{"formula": "Nb₅O₂", "sg": "I4/mmm, #139", "xc": "rVV10", "minimum optical phonon frequency ω_min at the Γ point (imaginary modes negative) [1/cm]": 74.99}
{"formula": "RhCr₂Ta₃", "sg": "P4/mmm, #123", "xc": "DFT (PBEsol)", "electronic density of states near the Fermi level (within about 0.2 eV) [states/eV per atom]": 0.685}
{"formula": "Ag₃Na₃As₂", "sg": "R3̄m, #166", "xc": "HSE06 hybrid DFT", "E_f [eV/atom]": -0.33}
{"formula": "ordered K₀.₅Na₀.₅Sr₀.₅Ca₀.₅Br₃", "sg": "R3, #146", "xc": "HSE06 hybrid DFT", "E_f [eV/atom]": -2.12}